Compound	Space group	Case	Functional	Remark	Result
Cd₂GaC	P-31m	start: r²SCAN	G₀W₀@r2SCAN	-	G0W0 electron lifetime at 2 eV 15.2 fs; G₀W₀ IMFP for 2 eV electrons 11.1 nm; hot-hole lifetime at 2 eV (G0W0) 10.8 fs; hole IMFP at 2 eV (G0W0) 9.6 nm; G₀W₀ IMFP for 5 eV electrons 2.2 nm
Zn₃InNS₃	R3m	-	r2SCAN+rVV10	-	magnetic moment 0.0 μB/atom
BeBPS	Pmm2	-	HSE06	-	heat of formation -0.5 eV per atom
Cd₄N₂Se (102) surface	I-4	-	r²SCAN	perhaps lowered by a distortion	specific surface energy 0.5 J m⁻²
Mn₄B₆O₁₃	I-43m	element: O	r2SCAN, with a core hole	-	site-averaged oxygen 1s XPS binding energy calculated with a core hole 530.76 eV; largest O 1s core-level shift between any two sites 0.53 eV
PON	I212121	-	HSE06	-	magnetic moment 0.0 μB/atom
CsSn3Sb3	Pnma	-	HSE06	-	heat of formation -0.2 eV per atom
K₂AuAl₃Te₆	C2/c	-	r²SCAN	-	aa component of the lattice thermal conductivity tensor at 300 K (BTE with r2SCAN force constants) 0.42 W/m·K; κ_L along b at 300 K (r2SCAN, phonon BTE) 0.47 W/m·K; lattice thermal conductivity κ_L in the c direction at 300 K from the phonon BTE with the r2SCAN functional 0.24 W/m·K; κ-weighted median phonon MFP (r2SCAN, BTE, 300 K) 20.7 nm; isotropic average of the lattice thermal conductivity tensor at 300 K without isotopic disorder (phonon Boltzmann equation, r2SCAN meta-GGA) 0.38 W/m·K; 4-phonon to total scattering rate ratio for heat-carrying modes (phonon BTE, r2SCAN, 300 K) 18.7 %
CdZnI₄ (111) surface	P-43n	-	r²SCAN	perhaps lowered by a distortion	specific surface energy 0.1 J m⁻²
UNi₃ (10-11) surface	P6₃/mmc	-	r²SCAN	-	specific surface energy 1.8 J m⁻²
SrSn₂Sb₂	R-3m	-	rev-vdW-DF2	-	density 5.79 g/cm^3; E_hull (compound itself excluded from the hull) -25 meV per atom; density of states at the Fermi energy 0.04 per eV per atom
ScHf₃N₄	Cmmm	spin-orbit: if heavy	Ziman's formula (on r2SCAN's electron-phonon coupling, with PBEsol's spin-orbit correction)	-	temperature coefficient of the phonon-limited resistivity at 300 K (r2SCAN, with any spin-orbit correction) 0.430 % per K